DFT results

| Compound | Space group | Functional | Result | lab value |
|---|---|---|---|---|
| α-Li3AlF6 | - | r2SCAN+rVV10 | lowest optical phonon frequency at Γ 86 cm-1; top of the phonon spectrum at Γ with the LO–TO correction applied 743 cm-1 | - |
| MgRh2Ga | Fm-3m, #225 | GGA-PBEsol | compression modulus 176 GPa | - |
| MgZr6CdAl2 | Cmmm, #65 | a learned potential, on a structure that the potential relaxed and DFT didn't | V_MLIP (MLIP-relaxed geometry, not DFT-relaxed) 20.76 Å³/atom; MLIP formation energy (MLIP-relaxed structure, no DFT relaxation) -0.240 eV per atom; machine-learned force field energy above the hull of competing phases (MLFF-optimised geometry, not optimised by DFT) 31 meV atom⁻¹ | - |
| Pd5GaPb2 | I4/mcm, #140 | a learned potential, which relaxed it where DFT didn't | relaxed volume (MLIP only) 16.90 Å³/atom; ΔEf (MLIP-only relaxation) -0.398 eV per atom; E_hull (ML potential only, no DFT relaxation) 75 meV atom⁻¹ | - |
| SrLaTcH6 | P3m1 | r²SCAN | crystallographic density Dx 5.33 g cm⁻³; E_coh per atom 3.43 eV per atom | - |
| MgO2 | Pnnm, #58 | r2SCAN+rVV10 | volume per atom 9.5 Å³/atom | - |
| CsHI2Cl2 | Cm, #8 | vdW-DF-cx | volume per atom 33.7 Å³/atom | - |
| IrAsSe | P213, #198 | HSE | calculated band gap 2.12 eV | - |
| CsBH4 | P4/nmm, #129 | the Bethe-Salpeter equation (on r2SCAN's bands) | BSE binding energy of the lowest singlet exciton 1.269 eV; energy of the first bright exciton relative to the lowest singlet exciton 212 meV; total oscillator strength f_tot of the first bright exciton 20.35 per nm³ | - |
| LiAg2AlF6 | Fm-3m, #225 | HSE | calculated smallest direct gap 4.85 eV | - |
| Ca2Pb7F18 | P42/mnm | r²SCAN | crystallographic density Dx 7.02 g cm⁻³; formation energy with respect to competing phases 12 meV atom⁻¹; E_coh per atom 4.39 eV per atom | - |
| AlB2-type MgB2 | P6/mmm, #191 | GGA-PBEsol | mean linear thermal expansion coefficient at 300 K (full QHA, PBEsol) 8.9 ppm/°C; PBEsol thermal expansion mode cancellation ratio −α_neg/α_pos at 300 K 0.0 % | linear thermal expansion coefficient = 8.1 10⁻⁶/K |
| vacancy-ordered double perovskite Rb2HfBr6 | Fm-3m | r2SCAN+rVV10 | volume per atom 32.8 Å³/atom | - |
| KBa2Si2Cl | Cmmm | PET-MAD, harmonic (on a structure that the potential relaxed and DFT didn't) | lowest Γ-point optical phonon frequency from a machine-learned potential (negative if imaginary) 28 cm-1; ML-potential frequency of the top Gamma-point phonon excluding the LO shift 306 cm-1; minimum phonon frequency over cell-doubling q-points with a machine-learned interatomic potential (negative values denote imaginary frequencies) -14 cm-1; imaginary soft-mode frequency from an ML potential (most negative value, 0 if none) -14 cm-1; phonon ω_max (MLIP) 315 cm-1 | - |
| KCu2GaS3 | Ama2, #40 | r²SCAN | high-frequency dielectric constant ε∞ (r2SCAN) 7.04 | - |
| Sr2TaN3 | Cmc21, #36 | G0W0 with spin-orbit coupling | calculated band gap 2.28 eV | - |